{"compound": "adsorbed CCC on Ru(101̄1)", "method": "RPBE//rev-vdW-DF2", "remark": "the same calculation in rev-vdW-DF2 missed its lab check", "formation energy referenced to gas-phase CH₄ and H₂ [eV]": 4.75}